First-principles data

At the DFT (r2SCAN) level, GaIr5Ta4 in P2/m, No. 10 shows a mass per unit volume of 18.77 g/cm3, a cohesive energy E_c of 7.62 eV/atom and a density of states at the Fermi level of 0.595 per eV per atom.

At the r2SCAN+U level, MnSrO3 in R-3m, No. 166 shows a mass per unit volume of 5.33 g/cm3 and an energy above the convex hull of competing phases of 16 meV atom⁻¹.

At the DFT (r2SCAN) level, FeMn2N3 in P6_3/mmc, No. 194 shows a mass per unit volume of 5.44 g/cm3, an energy above the convex hull of competing phases of 38 meV atom⁻¹, a cohesive energy E_c of 4.65 eV/atom and a density of states at the Fermi level of 0.14 per eV per atom.

At the DFT (r2SCAN) level, Co7Fe3 in R-3m, No. 166 shows a mass per unit volume of 8.57 g/cm3, an energy above the convex hull of competing phases of 26 meV atom⁻¹, a cohesive energy E_c of 4.82 eV/atom and a density of states at the Fermi level of 0.86 per eV per atom.

According to r2SCAN+rVV10, ZnTiN2 in P21 has a mass per unit volume of 4.92 g/cm3, an energy above the convex hull of competing phases of 27 meV atom⁻¹ and a cohesive energy E_c of 5.13 eV/atom.

At the DFT (r2SCAN) level, Sn2Zr2Y3Ge in Cmcm, No. 63 shows a mass per unit volume of 6.35 g/cm3, an energy above the convex hull of competing phases of 64 meV atom⁻¹, a cohesive energy E_c of 5.06 eV/atom and a density of states at the Fermi level of 0.72 per eV per atom.

At the DFT (r2SCAN) level, SrZn2Si2 in I4/mmm shows a mass per unit volume of 4.80 g/cm3, an energy above the convex hull of competing phases of -15 meV atom⁻¹, a cohesive energy E_c of 3.18 eV/atom and a density of states at the Fermi level of 0.16 per eV per atom.

At the DFT (r2SCAN) level, Ni2H in Pbcn, No. 60 shows a mass per unit volume of 8.52 g/cm3, an energy above the convex hull of competing phases of 54 meV atom⁻¹, a cohesive energy E_c of 3.84 eV/atom and a density of states at the Fermi level of 1.26 per eV per atom.

According to r2SCAN+rVV10, Sn8Pt7CuTe8 in P1, No. 1 has a mass per unit volume of 10.20 g/cm3, an energy above the convex hull of competing phases of 30 meV atom⁻¹, a cohesive energy E_c of 4.45 eV/atom and a density of states at the Fermi level of 0.18 per eV per atom.

At the r2SCAN+rVV10 level, MoSn11Pb4Te16 in I4/mmm, No. 139 shows a mass per unit volume of 6.92 g/cm3, an energy above the convex hull of competing phases of 67 meV atom⁻¹, a cohesive energy E_c of 3.26 eV/atom and a density of states at the Fermi level of 0.10 per eV per atom.

At the hybrid DFT (HSE06) level, Hf7Ge16SiO48 in P2 shows a mass per unit volume of 5.39 g/cm3 and an energy above the convex hull of competing phases of 55 meV atom⁻¹.

At the DFT (r2SCAN) level, Sn6PdY2 in Cmmm, No. 65 shows a mass per unit volume of 7.35 g/cm3, an energy above the convex hull of competing phases of -6 meV atom⁻¹, a cohesive energy E_c of 4.10 eV/atom and a density of states at the Fermi level of 0.31 per eV per atom.